Crystal, Symmetry, Functional, Largest principal refractive index at 450 nm
yttrium triiodide (YI3), "R-3c, no. 167", "r2SCAN with the gap of HSE06, with independent particles", 2.37
rutile titanium(IV) oxide, "P4_2/mnm, no. 136", "r2SCAN with the gap of HSE06, with independent particles", 2.82
bismuth orthoniobate (BiNbO4), "P-1, no. 2", "r2SCAN with the gap of HSE06, with independent particles", 2.55
zinc molybdenum oxide (ZnMoO4), "C2/m, no. 12", "r2SCAN with the gap of HSE06, with independent particles", 2.14
Bi4Mg2O15PbTi3, "R3c, no. 161", "r2SCAN with the gap of HSE06, with independent particles", 2.58
SnWO4, C2/c, "r2SCAN with the gap of HSE06, with independent particles", 2.61